| Crystal | Case | Method | Remark | Result |
|---|---|---|---|---|
| reaction Ir(CH2CHCHCH2)(Cp)* → Ir(Cp)* + CH2CHCHCH2* on Ir(100) | - | rev-vdW-DF2 | this method puts whole depositions too far uphill | ΔrE for separately adsorbed species -4.30 eV |
| the reaction N2H4* + F* → NH2NH* + HF* on Ru(0001) precovered with 11.8 F per nm² | 1.02 nm² cell | rev-vdW-DF2 | not checked against measurements; an adsorbed state may be short-lived | ΔrE for separately adsorbed species -0.07 eV |
| the reaction AlH(CH3)2* → AlH(CH3)* + CH3* on Al-terminated RuAl(100) precovered with 2.5 acac per nm² | 1.61 nm² cell, acac: acetylacetonate | RPBE//rev-vdW-DF2 | this method puts whole depositions too far uphill | ΔrE for separately adsorbed species -0.69 eV |
| MoO(NH3)Cl4*-to-MoO(HCl)(NH2)Cl3* conversion on Mo/N-terminated beta-Mo2N(001) | - | RPBE//rev-vdW-DF2 | this method puts whole depositions too far uphill | ΔrE for separately adsorbed species 2.07 eV |
| amorphous Si3N4 substrate covered with NH2 at 4.3 per nm² and NH at 4.3 per nm² | etch step (*N)SiF3 + HF(g) → *NH + SiF4(g) (HF breaking the last Si-N back bond, with a neighbouring group of the surface as the proton's relay; once the site has reacted with 2 HF; the site also has a dative bond to *NH2), at the Si that starts bonded to F at 1.61, F at 1.61, F at 1.63, N at 1.73 and N at 2.15 Å, whose 1.73 Å bond breaks, 1.16 nm² cell | RPBE//r2SCAN+rVV10 | not checked against measurements; its edge-sharing tetrahedra may be unusually reactive; one patch of a glass that a learned potential made; one site of one small amorphous model; the surface is metastable, as it has a lower form | E(separated products) − E(separated reactants) -1.09 eV; reaction energy ΔEr (free reactants to adsorbed products, desorption excluded) -1.00 eV; energy required to desorb the volatile reaction product -0.08 eV |
| the reaction CH2CH2NH2* → CHCH2NH2* + H* on Co/Si-terminated CoSi2(110) | - | rev-vdW-DF2 | not checked against measurements | ΔrE for separately adsorbed species 0.16 eV |
| the reaction C2* → 2 C* on Si-terminated Mo5Si3(110) | - | rev-vdW-DF2 | not checked against measurements | ΔrE for separately adsorbed species 0.05 eV |
| α-cristobalite SiO2(101) with 4.9 single silanols per nm² | etch step (*O)SiF3 + HCl(g) + NH3(g) → *OH + NH3(g) + SiClF3(g) (HCl breaking the last Si-O back bond, with NH3 as the proton's relay; once the site has reacted with 2 HF), 1.63 nm² cell | HSE06-D3(BJ)//r2SCAN+rVV10 with a CCSD(T) cluster correction | not checked against measurements | E(separated products) − E(separated reactants) 0.67 eV; reaction energy ΔEr (free reactants to adsorbed products, desorption excluded) -0.39 eV |
| reaction Ni(EtCp)* → Ni* + (EtCp)* on Ni/Si-terminated NiSi(010) (axes b < a < c) | - | RPBE//rev-vdW-DF2 | this method puts whole depositions too far uphill | ΔrE for separately adsorbed species -0.16 eV |
| CH3CHCHC(CH3)O_ads → CH3CCHC(CH3)O_ads + H_ads on aluminum-terminated Ni2Al3(10-11) | - | RPBE//rev-vdW-DF2 | not checked against measurements | ΔrE for separately adsorbed species 0.51 eV |
| N2 dissociation (N2* → 2 N*) on Rh(211) with 9.4 preadsorbed NH per nm² | 1.07 nm² cell | RPBE//rev-vdW-DF2 | not checked against measurements; the layer rearranges into a higher form than its reference, and a lower one may exist | ΔrE for separately adsorbed species 2.62 eV |
| N2O* → NO* + N* on Cp-precovered Mo(110) (2.3 Cp/nm²) | 1.75 nm² cell | rev-vdW-DF2 | not checked against measurements; an adsorbed state may be short-lived; it may split as it lands | ΔrE for separately adsorbed species -1.96 eV |
| dissociation of adsorbed Al(N(CH3)2)(cyclopentadienyl) into adsorbed Al(cyclopentadienyl) and adsorbed N(CH3)2 on the Al-terminated (100) surface of NiAl | - | rev-vdW-DF2 | this method puts whole depositions too far uphill; an adsorbate's ring lies on the surface, and has nearly left its metal | ΔrE for separately adsorbed species 0.15 eV |
| (110) surface of silicon with every outermost atom terminated by a single hydrogen atom | etch step (*Si)(*SiH)2SiH + H(g) → Si-H-Si, with the radical bridging the two atoms whose bond has parted (H• breaking the Si-Si chain bond), 1.25 nm² cell | HSE06-D3(BJ)//r2SCAN+rVV10 | not checked against measurements | reaction energy ΔEr (product relative to isolated reactants) -0.35 eV |
| CH3CH* → CH3C* + H* on Al/Cu-terminated θ-CuAl2(101) | - | RPBE//rev-vdW-DF2 | not checked against measurements | ΔrE for separately adsorbed species 0.47 eV |
| Ge(001)-2x1:H | reaction H* + H* → H2(g) (recombinative desorption) at facing atoms of two dimer rows (Ge-H and Ge-H), 2.56 nm² cell | rev-vdW-DF2//r2SCAN+rVV10 | not checked against measurements | energy change of reaction, final state = separated products 1.46 eV; energy change of reaction up to the adsorbed products 1.39 eV; energy cost of desorbing the gaseous product from the surface 0.07 eV |